First-principles data

Compound & Theory & Remark & Relative energy ΔE referenced to monoclinic P21/c bulk [meV per cation] \\
\hline
bulk polar orthorhombic (Pca21) ZrO2 & LDA on r2SCAN+rVV10 geometries & not checked against measurements & 40.1 \\